compound	system	theory	remark	segregation energy from the film's middle (negative if favorable) [eV per Si]
M-phase (P21/c) HfO2 (111) film with 6 layers of metal ions and vacuum on both sides	without passivation, 1 Si_Hf per 49 Å² cell, dopants in the top cation layer	r²SCAN on r²SCAN+rVV10 geometries	the same calculation in r2SCAN+rVV10 missed its lab check	-1.814
M-phase (P21/c) Hf0.5Zr0.5O2 (001) film with 6 layers of metal ions and vacuum on both sides	Hf and Zr in alternate planes, 2×1 cell, bare, doped with 1 Si for Hf per 53 Å² cell, dopants in the second cation layer at the face with the lower vacuum level before doping	r²SCAN on r²SCAN+rVV10 geometries	the same calculation in r2SCAN+rVV10 missed its lab check	0.031